formula, symmetry, system, functional, remark, result
AlNbO4, Pbcn, "(010) surface, 16.9 Å film", PBE, doubtful: it includes the strain energy of another functional's geometry, surface energy 1.0 J/m2
ordered GeSe0.5Te0.5, No. 8, "(010) surface plane, 10.1 Å thick film", r2SCAN, -, mean NN distance 2.571 angstrom; slab thickness between the outermost nuclei 8.242 angstrom; min. internuclear distance 2.375 angstrom